{"compound": "Pb3Sn2Ge5", "space_group": "R3m", "method": "PET-OMAD-S (machine-learned potential)", "formation energy [eV/atom]": 0.18}
{"compound": "TaTiSi2", "space_group": "Pmm2", "method": "AM05", "remark": "doubtful: it includes the strain energy of another functional's geometry", "formation energy [eV/atom]": -0.50}
{"compound": "ZnScGaC2", "space_group": "P-4m2", "method": "SevenNet-0 (machine-learned potential)", "formation energy [eV/atom]": 0.35}
{"compound": "BiSbSe3", "space_group": "Immm", "method": "MS2", "remark": "doubtful: it includes the strain energy of another functional's geometry", "formation energy [eV/atom]": -0.03}
{"compound": "Sn2PbSeTe2", "space_group": "P3m1", "method": "GGA-PBE", "formation energy [eV/atom]": -0.37}
{"compound": "GaP", "space_group": "R-3m", "method": "MS2", "formation energy [eV/atom]": -0.28, "experimental value": "GaP (zincblende, F-43m): formation enthalpy -102.5 kJ/mol (300 K)"}
{"compound": "BiCd2AsS6", "space_group": "P-31c", "method": "PET-MAD-S 1.6 (machine-learned potential)", "formation energy [eV/atom]": -0.34}
{"compound": "Co6Nb7 μ phase", "method": "SevenNet-0 (machine-learned potential)", "formation energy [eV/atom]": -0.16}
{"compound": "CrErTeO6", "space_group": "P-31c", "method": "PBE+U", "formation energy [eV/atom]": -2.55}
{"compound": "Al2Cs2SO3", "space_group": "R-3m", "method": "GGA-PBE", "formation energy [eV/atom]": -2.17}
{"compound": "Bi2SnSb2Te7", "space_group": "P-3m1", "method": "PET-OMat-S+D3(BJ) (machine-learned potential)", "formation energy [eV/atom]": -0.20}
{"compound": "InTlSe3", "space_group": "R3m", "method": "PBE+D3(BJ)", "formation energy [eV/atom]": -0.30}
{"compound": "CdFe4Tb", "space_group": "P63/mmc", "method": "GGA-PBE", "formation energy [eV/atom]": 0.04}
{"compound": "Ti3Ni12Al", "space_group": "P-6m2", "method": "GGA-PBE", "formation energy [eV/atom]": -0.47}
{"compound": "PbZnCl6", "space_group": "R-3", "method": "MACE-MPA-0 (machine-learned potential)", "formation energy [eV/atom]": -0.85}
{"compound": "Cr2S3", "space_group": "R-3", "method": "DFT-LDA", "formation energy [eV/atom]": -0.79, "experimental value": "Cr2S3 (phase not stated): formation enthalpy -432.3 kJ/mol (298.15 K)"}